Q: What does SevenNet-l3i5 (machine-learned potential) give for Cu2MnGeS2Te2 in Fmm2 (remark: without LO-TO splitting)?
A: The highest phonon wavenumber at q = 0 (without LO–TO splitting) is 284 1/cm.